Calculations on Nb3Se2Te4 in P3m1 (at 4 GPa) with HSE06 yield a density of states within about 0.2 eV of the Fermi energy of 0.769 states/eV per atom.
With GGA-PBEsol, we obtain for scheelite-type SrMoO4 in I41/a (+1.5% biaxial strain in the (001) plane, other dimensions held) an elastic strain energy of 3.435 meV per atom and a direction-averaged in-plane stress σip (positive for tension) of 2.441 GPa.
Calculations on SnPb4S2Te3 in Cm with SevenNet-0 (machine-learned potential) yield an enthalpy of formation of -0.44 eV per atom.
Calculations on MoVTe4 in P-6m2 with rVV10 yield a maximum local spin moment of 1.042 μ_B.
Calculations on Sc2S2Se in Immm with HSEsol yield a calculated Eg of 2.06 eV.
With HSE06+D3(BJ), we obtain for Sn3S5Se in P31m (+0.75% biaxial strain in the (0001) plane) a calculated smallest valence-to-conduction band gap at the same k-point of 2.258 eV, an elastic strain energy of 1.260 meV per atom and a direction-averaged in-plane stress σip (positive for tension) of 1.189 GPa.
With r²SCAN, we obtain for InGa3As4 in Pmm2 a mean atomic volume of 24.1 Å^3/atom.
Calculations on Cu2SnS3 in Imm2 with HSE06 (remark: doubtful) yield a calculated Eg of 0.60 eV.